Calculated properties

monoclinic YLaTaNbO8 in P2
functional: DFT-PBEsol
V/N: 12.8 Å3/atom

WAsI in P-6m2
functional: DFT (LDA)
V/N: 20.7 Å3/atom